{"formula": "orthorhombic zinc germanium nitride", "sg": "Pna2₁, no. 33", "measured": "band gap = 3.3 eV (approximate value)", "xc": "hybrid DFT (HSE06)", "calculated minimum direct band gap [eV]": 3.25}
{"formula": "Na₂Mo₂O₇ (sodium dimolybdate)", "sg": "Cmce, no. 64", "xc": "hybrid DFT (HSE06)", "calculated minimum direct band gap [eV]": 4.58}